r²SCAN run on tetragonal Mg4Pd5Ga intermetallic in P4/mmm finished: electrons per atom (filled shells, Pd 4d) = 9.6, band centre from the Fermi level (filled shells, Pd 4d) = -3.39 eV, electrons per atom (filled shells, Ga 4s) = 1.1, band centre from the Fermi level (filled shells, Ga 4s) = -7.50 eV, electrons per atom (filled shells, Ga 4p) = 2.3, band centre from the Fermi level (filled shells, Ga 4p) = -3.99 eV
r2SCAN+rVV10 run on monoclinic In3SnBi4 intermetallic in C2/m finished: interband ε2 (0.5 eV) = 172, interband ε2 (0.75 eV) = 104, interband ε2 (1 eV) = 60, interband ε2 (1.25 eV) = 42, interband ε2 (1.5 eV) = 33, interband ε2 (2 eV) = 25
r2SCAN with spin–orbit coupling run on orthorhombic KVO2(SO4)·H2O in P212121 finished: valence spin splitting = 0.00 meV, conduction spin splitting = 0.00 meV
r2SCAN+rVV10 run on rhombohedral strontium indium phosphide SrIn2P2 in R-3m finished: mean electron mass = 0.11 electron masses